| Compound | Symmetry | Case | Theory | Remark | Result |
|---|---|---|---|---|---|
| Ba2AuIn3 | Cm | at 8 GPa | r2SCAN | - | lowest Γ-point phonon frequency excluding acoustic modes (imaginary reported as negative) 57.58 cm^-1 |
| TiNi4Ga | C2/m | - | r2SCAN | - | lattice parameter a 8.304 angstrom; cell parameter along the b axis 3.380 angstrom; c-axis length 5.307 angstrom; mass density 8.336 g/cc; average nearest-neighbour interatomic distance 2.500 angstrom; average distance d_avg from Ti to the 12 nearest atoms 2.551 angstrom |
| ordered Sn0.5Si0.5O2 | I-4 | at 2.5 GPa | rigid-ion Morse (force field) | - | volume 19.1 Å³/atom |
| KZn2BO3Br2 | R32 | - | SevenNet-0 (machine-learned potential) | - | heat of formation -1.82 eV atom⁻¹ |
| ordered BeZn0.5Cd0.5Se2 | Pc | - | r2SCAN | - | volume 21.0 Å³/atom |
| Sc2GaN3 | Immm | - | B3LYP | - | calculated E_gap 2.38 eV |
| CaNi2Si | Pmmn | - | vdW-DF-cx | doubtful: it includes the strain energy of another functional's geometry | heat of formation -0.55 eV atom⁻¹ |
| LaHfNbO6 | P-31c | biaxially strained by -1% in the (0001) plane | r2SCAN | - | volume 14.2 Å³/atom |
| ZrNi5 | Cmmm | +0.8% strain applied along the [010] axis | HSE06 | - | volume 12.0 Å³/atom |
| BaPt2As2 | I4/mmm | - | PBEsol | without LO-TO splitting | highest phonon wavenumber at q = 0 (without LO–TO splitting) 198 cm^-1 |
| ordered Ba0.5Ca0.5Mo2O4 | Amm2 | +3.6% strain along [001], no Poisson relaxation | PET-OMat-S (machine-learned potential) | doubtful: it relaxed to a cell whose proportions differ from the given one's by over 8% | ΔE vs. the undeformed cell 11.06 meV atom⁻¹; uniaxial tensile stress (negative in compression) 7.121 GPa |
| ordered Na0.5Li1.5BF5 | C2/m | - | PBEsol | - | elastic-constant Debye temperature TD 407.1 K |
| SrZn2AlGe | I4mm | - | PET-OMAD-S (machine-learned potential) | - | G_Hill 38.44 GPa; Hill-averaged Young's modulus 94.46 GPa; elastic stiffness coefficient c11 104.6 GPa; elastic stiffness coefficient c12 24.64 GPa; elastic stiffness coefficient c13 38.43 GPa; elastic stiffness coefficient c33 112.6 GPa |
| PNO2F6 | Cmmm | at 2 GPa | HSE06+D3 | - | lattice parameter a 6.410 angstrom; c-axis length 5.208 angstrom; mass density 2.847 g/cc; average nearest-neighbour interatomic distance 1.462 angstrom; shortest center-to-vertex distance in the P coordination polyhedron 1.599 angstrom; maximum first-shell bond length around phosphorus 1.615 angstrom |
| titanium orthosilicate (TiSiO4) | Cmmm | - | HSE06 | - | calculated E_gap 2.66 eV |
| Al2AsP | C222 | - | r2SCAN | - | electron effective mass 0.31 m0 |
| TiSnTaSe6 | P3m1 | -1% biaxial strain in the (10-10) plane | vdW-DF-C09 | - | calculated E_gap 0.00 eV |
| LaBN2 | R-3m | - | PBEsol | - | extraordinary minus ordinary refractive index 0.283 |
| Bi4Se3O4 | Amm2 | - | HSE06 | - | calculated E_gap 1.24 eV |
| dipotassium diselenide (KSe) | Immm | - | BLYP | - | heat of formation -1.12 eV atom⁻¹ |
| Ta5Pd2 | I4/mmm | biaxially strained by +1.6% in the (001) plane | r2SCAN | - | D(E) averaged from about 0.2 eV below to about 0.2 eV above EF 0.837 states/eV per atom; ΔE vs. the undeformed cell 7.120 meV atom⁻¹; mean in-plane normal stress in the tension-positive convention 3.873 GPa |
| Pt5Au | P4/mmm | +2.4% biaxial strain in the (001) plane | SevenNet-0 (machine-learned potential) | without LO-TO splitting | highest phonon wavenumber at q = 0 (without LO–TO splitting) 133 cm^-1 |
| Cu2ZnSnS4 | I-4 | +3% uniaxial strain along [001], other dimensions held | HSE06 | - | average nearest-neighbour interatomic distance 2.371 angstrom; shortest center-to-vertex distance in the Cu coordination polyhedron 2.359 angstrom; maximum first-shell bond length around copper 2.364 angstrom |
| CaHfGa | P4/nmm | - | PBEsol | - | mass density 6.566 g/cc; average nearest-neighbour interatomic distance 2.893 angstrom; lattice parameter a 4.444 angstrom; c-axis length 7.385 angstrom; mean distance d_avg of the 4 nearest atoms from the Hf site 2.778 angstrom |